* Zn4Pt4Sr3 [No. 71]: r2SCAN absorption of a small sphere in water (400 to 700 nm) 21 μm²/μm³, absorption of a small sphere in water (700 to 1350 nm) 7.4 μm²/μm³
* CuPt3Ta [No. 15]: r2SCAN absorption of a small sphere in water (400 to 700 nm) 11 μm²/μm³, absorption of a small sphere in water (700 to 1350 nm) 4.4 μm²/μm³
* In4Cu [No. 123]: r2SCAN absorption of a small sphere in water (400 to 700 nm) 6.5 μm²/μm³, absorption of a small sphere in water (700 to 1350 nm) 2.1 μm²/μm³
* Al3Ag7Ca2 [No. 10]: r2SCAN absorption of a small sphere in water (400 to 700 nm) 31 μm²/μm³, absorption of a small sphere in water (700 to 1350 nm) 3.5 μm²/μm³
* InZr5Sb3 [No. 193]: r2SCAN absorption of a small sphere in water (400 to 700 nm) 16 μm²/μm³, absorption of a small sphere in water (700 to 1350 nm) 4.8 μm²/μm³
* FeRh4CuIn2 [P4/mmm]: r2SCAN absorption of a small sphere in water (400 to 700 nm) 14 μm²/μm³, absorption of a small sphere in water (700 to 1350 nm) 4.1 μm²/μm³
* PtLaP [No. 194]: r2SCAN absorption of a small sphere in water (400 to 700 nm) 13 μm²/μm³, absorption of a small sphere in water (700 to 1350 nm) 6.2 μm²/μm³
* MgNi4B [P6/mmm]: r2SCAN absorption of a small sphere in water (400 to 700 nm) 19 μm²/μm³, absorption of a small sphere in water (700 to 1350 nm) 5.1 μm²/μm³
* PtRh2RuLa6 [No. 146]: r2SCAN absorption of a small sphere in water (400 to 700 nm) 14 μm²/μm³, absorption of a small sphere in water (700 to 1350 nm) 5.4 μm²/μm³
* Zn4Rh2Ba3 [No. 12]: r2SCAN absorption of a small sphere in water (400 to 700 nm) 22 μm²/μm³, absorption of a small sphere in water (700 to 1350 nm) 6.3 μm²/μm³
* InTcPu2 [No. 123]: r2SCAN absorption of a small sphere in water (400 to 700 nm) 14 μm²/μm³, absorption of a small sphere in water (700 to 1350 nm) 3.3 μm²/μm³
* In5Zn3Sr2 [No. 115]: r2SCAN absorption of a small sphere in water (400 to 700 nm) 12 μm²/μm³, absorption of a small sphere in water (700 to 1350 nm) 5.1 μm²/μm³